First-principles data

compound & space group & case & method & remark & result \\
\hline
K2MgGeS4 & I-42m & - & r2SCAN meta-GGA & - & lowest optical phonon at the zone centre (negative if imaginary) 89.28 cm⁻¹ \\
ordered Al2Sn0.5Ge0.5Te & I-4 & uniaxial strain ε = +2.4% along [110] & LMBJ & - & computed band gap 1.3 eV \\
Fe7Ni & Cmmm & - & PET-OMat-S (machine-learned potential) & - & shear modulus (Hill average) 62.63 GPa; Young's modulus (Hill average) 163.5 GPa; Poisson's ratio (Hill average) 0.305; longitudinal speed of sound in a polycrystal 5.223 km/s; transverse speed of sound in a polycrystal 2.767 km/s; elastic Debye temperature 409.0 K \\
Co4CuRuAl2 & Cmmm & - & GGA-PBEsol & - & volume 11 Å³/atom \\
CaC2 & I4/mmm & under 8 GPa & HSE06 hybrid DFT & - & computed band gap 1.9 eV \\
Ag2FeCuSb2O8 & P-4 & - & PET-OMat-S (machine-learned potential) & doubtful: it relaxed to a cell whose proportions differ from the given one's by over 8% & lowest optical phonon at the zone centre (negative if imaginary) 32.83 cm⁻¹ \\
Mg4LaIn3 & P4/mmm & - & HISS & without LO-TO splitting & highest zone-center phonon frequency 244 cm-1 \\
C4H5N3S & P-1 & - & GLLB-SC & - & computed band gap 5.8 eV \\